DFT results

## Ga₂Al₂BP₅ (No. 160), R3m ordering, 0% unlike pairs
BEEF-vdW results
remark: doubtful: it includes the strain energy of another functional's geometry
configurational energy relative to the ordered R3m structure containing 43% unlike pairs: 0.806 meV atom⁻¹